Computed values

Q: What does r²SCAN+rVV10 give for U2CSe2 in #62?
A: The net spin moment is 0.8 μB/atom.

Task: estimate the DFT (r2SCAN) result for Hf6RhAs2 in #189.
Answer: net spin moment 0.0 μB/atom

Q: What does DFT (r2SCAN) give for NiBO3 in #148?
A: The net spin moment is 0.2 μB/atom.

Q: What does DFT (r2SCAN) give for K3O(NO2) in #108?
A: The net spin moment is 0.0 μB/atom.

Task: estimate the optB86b-vdW result for YAgTe2 in #156.
Answer: net spin moment 0.0 μB/atom

Q: What does r²SCAN+U give for cubic barium cobaltite?
A: The net spin moment is 0.6 μB/atom.

Q: What does DFT-PBE give for YCuPb in #186?
A: The net spin moment is 0.0 μB/atom.

Q: What does DFT (r2SCAN) give for La2FeAs4 in Fmm2?
A: The net spin moment is 0.0 μB/atom.